Calculated properties

* La2Ta2O7F2 in C2/m, monoclinic, n-type carriers: HSE06 + spin-orbit coupling Seebeck coefficient (1e+18 cm⁻³ doping, 900 K) -764 μV K⁻¹, Seebeck coefficient (1e+19 cm⁻³ doping, 900 K) -566 μV K⁻¹, Seebeck coefficient (1e+20 cm⁻³ doping, 900 K) -367 μV K⁻¹, Seebeck coefficient (1e+21 cm⁻³ doping, 900 K) -163 μV K⁻¹
* kyanite-type Al2GeO5 in P-1, at 600 K: DFT-r2SCAN frequency at 50% cumulative lattice thermal conductivity for 100 nm grains 112 cm-1, frequency at 90% cumulative lattice thermal conductivity for 100 nm grains 291 cm-1
* ScWN3 in R3c, rhombohedral: DFT-r2SCAN E_coh (SOC) 6.29 eV/atom
* ZnGa2Te2S2 in P1, electrons: r2SCAN + spin-orbit coupling max. power factor/τ (T = 300 K) 9.9 ×10¹⁰ W/(m K² s), max. power factor/τ (T = 600 K) 34 ×10¹⁰ W/(m K² s), max. power factor/τ (T = 900 K) 59 ×10¹⁰ W/(m K² s)